{"formula": "Al3GaMg2O8", "sg": "R3m, rhombohedral", "xc": "r2SCAN", "median photon energy of the optical transitions [eV]": 12.98}
{"formula": "Al3GaS2SeTe", "sg": "Cm, monoclinic", "xc": "r²SCAN+D3(BJ)", "median photon energy of the optical transitions [eV]": 5.550, "ΔE_mix vs. Cm Ga4TeSeS2 and Cm Al4TeSeS2 [meV per atom]": -32.49}
{"formula": "Sn2BiSbSe6", "sg": "R3", "xc": "r²SCAN+D3(BJ)", "median photon energy of the optical transitions [eV]": 3.180, "ΔE_mix vs. R-3 SnBiSe3 and R-3 SnSbSe3 [meV per atom]": 0.885}
{"formula": "BiO2S4Sb3", "sg": "Cm, monoclinic", "xc": "r2SCAN", "median photon energy of the optical transitions [eV]": 3.956}
{"formula": "Ir2LiNaSn2Ti2", "sg": "P-4m2, tetragonal", "xc": "r2SCAN", "median photon energy of the optical transitions [eV]": 3.159, "ΔE_mix vs. F-43m LiTiIrSn and F-43m NaTiIrSn [meV per atom]": 7.980}
{"formula": "LaN4Na2Re", "sg": "C2, monoclinic", "xc": "r2SCAN", "median photon energy of the optical transitions [eV]": 5.325}
{"formula": "CaPS3", "sg": "C2/m, monoclinic", "xc": "rev-vdW-DF2", "median photon energy of the optical transitions [eV]": 6.023, "directionally averaged hole effective mass (harmonic mean) [m_0]": 1.235}
{"formula": "O5SeSn", "sg": "C2/c, monoclinic", "xc": "HSE06", "median photon energy of the optical transitions [eV]": 11.35}
{"formula": "tetragonal NbO4Y", "xc": "HSE06", "median photon energy of the optical transitions [eV]": 9.862}
{"formula": "AlCu2InS4", "sg": "Fmm2, orthorhombic", "xc": "HSE06", "median photon energy of the optical transitions [eV]": 7.056}
{"formula": "GeSeTe", "sg": "I2_12_12_1, orthorhombic", "xc": "HSEsol", "median photon energy of the optical transitions [eV]": 4.214}
{"formula": "GeInN4YZn", "sg": "C2, monoclinic", "xc": "HSE06", "median photon energy of the optical transitions [eV]": 7.235}